DFT results

Q: What does DFT (r2SCAN) give for U₂N₃ (space group No. 164)?
A: The net magnetic moment μ is 0.60 Bohr magnetons per atom.

Q: What does DFT-LDA give for Fe₂Ni (space group No. 164) (-1% biaxial strain in the (11-20) plane)?
A: The net magnetic moment μ is 1.59 Bohr magnetons per atom.

Q: What does vdW-DF-cx give for MnCo₃Pd₂Ni₂ (space group No. 115)?
A: The net magnetic moment μ is 1.33 Bohr magnetons per atom.

Q: What does DFT (PBEsol) give for SrTi2HfO6 (space group P-6m2)?
A: The net magnetic moment μ is 0.17 Bohr magnetons per atom.

Q: What does DFT (r2SCAN) give for CaYFe2O5 (space group P4/mmm)?
A: The net magnetic moment μ is 0.94 Bohr magnetons per atom.

Task: estimate the DFT (r2SCAN) result for BaNdV₂O₅ (space group No. 123) (on the lattice of BaNdMn2O5) (remark: doubtful: the cell isn't fully relaxed).
Answer: net magnetic moment μ 0.87 Bohr magnetons per atom

Q: What does DFT-LDA give for CaCrF₆ (space group No. 148)?
A: The net magnetic moment μ is 0.25 Bohr magnetons per atom.

Q: What does DFT (r2SCAN) give for Ta₂Fe₃Co (space group No. 166) (spins up-up-down)?
A: The net magnetic moment μ is 0.26 Bohr magnetons per atom.

Q: What does DFT (r2SCAN) give for Y2Ni3MnGe4 (space group P-4m2) (-2.4% biaxial strain in the (001) plane)?
A: The net magnetic moment μ is 0.38 Bohr magnetons per atom.

Q: What does DFT (PBEsol) give for TiWMoCo (space group No. 44)?
A: The net magnetic moment μ is 0.24 Bohr magnetons per atom.

Task: estimate the hybrid DFT (HSE06) result for MnFePt4Ga2 (space group P4/mmm).
Answer: net magnetic moment μ 1.00 Bohr magnetons per atom

Task: estimate the DFT (PBEsol) result for BaCoO₂H (space group No. 123).
Answer: net magnetic moment μ 0.40 Bohr magnetons per atom

Task: estimate the hybrid DFT (HSE06) result for Mn₃SeO₈ (space group No. 3) (remark: not the ground state).
Answer: net magnetic moment μ 0.75 Bohr magnetons per atom

Q: What does DFT (PBEsol) give for CoO (space group No. 216) (spins parallel) (remark: doubtful)?
A: The net magnetic moment μ is 0.91 Bohr magnetons per atom.

In experiments on MnB2 (P6/mmm), the saturation moment per atom is 0.19 μB (per Mn atom, corrected for Mn3B4 impurity).
Task: estimate the PBEsol+SOC result for MnB₂ (space group No. 191) (remark: not the ground state).
Answer: net magnetic moment μ 0.58 Bohr magnetons per atom

Task: estimate the DFT (PBEsol) result for USbAs (space group No. 129).
Answer: net magnetic moment μ 0.47 Bohr magnetons per atom